At the r2SCAN meta-GGA level, O on C's site at the coherent twin boundary on (111) in C in Fd-3m (charge 0) shows a μ(O) at the nearest site to the fault plane of 0.00 μB and a m_O away from the fault (bulk-like site) of 0.00 μB. At the r2SCAN ΔSCF on HSE06 geometries level, an In atom (bonded to 2 O at 2.06 to 2.32 Å and 2 P at 2.52 to 2.55 Å; 2.6 Å from the defect's centre; 0.8 Å into the InP from the interface) at interstitial H (charge +1; at the interface) in a stack of HfO2-covered, indium-terminated InP(001) (remark: atoms' shifts narrowly missed their lab check; one small model of the interface) shows an In 3d BE shift (reference: mean line position inside defect-free InP) of 0.38 eV. At the HSE06 hybrid DFT level, an Ir atom occupying a Zr lattice site (IrZr) in monoclinic zirconia in P21/c (charge state -2, total spin 1/2, approximate point group C1) (remark: this charge is never the stable one) shows a summed spin population Σρ(Ir) of 0.83 electrons, a summed spin population Σρ(O) of 0.17 electrons and a summed spin population Σρ(Zr) of 0.00 electrons. At the ωB97X-D3(BJ) level, the vapor-phase abstraction reaction of B(CH3)3 with fluorine atoms producing B(CH2)(CH3)2 and HF shows a Δ_rS(298 K, 1 bar) of 23.1 J/(mol K) and a reaction zero-point energy change ΔE_ZPE of -7.8 kJ/mol. At the r2SCAN meta-GGA level, a Zn atom (bonded to 4 O; 3.03 Å from the defect) at an O vacancy (charge 0; the missing O was bonded to 2 In and 1 Zn; nearest metals In at 2.0 Å, Zn at 2.3 Å, In at 2.6 Å, Zn at 2.6 Å and In at 3.0 Å) in a-InGaZnO (In:Ga:Zn = 2:1:3) (remark: not checked against measurements; a learned potential made the glass; it may ionize in a larger cell; with the core hole its sign may differ) shows a Zn 1s XPS binding energy shift (initial-state approximation) referenced to the mean of all Zn sites in the defect-free film of 0.32 eV and a Zn 1s binding energy shift in the initial-state approximation, relative to the same atom without the defect of 0.06 eV. According to RPBE//r2SCAN+rVV10, the removal of one surface atom as GeH(g) on Ge(100)-(2×1), with one OH and one H on each dimer, and every OH on the same side of the row (1.28 nm² cell) (remark: not checked against measurements; an upper bound) has a minimum removal energy over the sites sampled, any ligands coming from the surface of 4.40 eV. According to harmonic transition-state theory on optB88-vdW//rev-vdW-DF2, the reaction ScCp2Cl* + H* → ScCp2* + HCl* on Al/Sc-terminated Al3Sc(111) precovered with 10.3 H per nm² (supercell area of 2.03 nm²) (remark: the same calculation in rev-vdW-DF2 missed its lab check on clean surfaces' barriers; the saddle has no imaginary mode on a rigid slab; may be too fast, as any rise to the separated fragments isn't counted) has a log10 of the forward rate constant in site⁻¹ s⁻¹ at 200 °C and unit coverages of -6.4, a log10 of the forward rate constant in site⁻¹ s⁻¹ at 300 °C and unit coverages of -3.0 and a log10 of the forward rate constant in site⁻¹ s⁻¹ at 400 °C and unit coverages of -0.7. At the rev-vdW-DF2 level, the band of the In-N stretch of N bonded to two C and In (mixed with the skeletal bend at N bonded to two C and In; one mode per cell) at the reacting site after the step SiMe3(NMe2) → SiMe3* + NMe2* on bare InP(110) (1.5 nm² surface cell) (remark: the product may have lower forms) shows a ν̃_harm of 482 1/cm.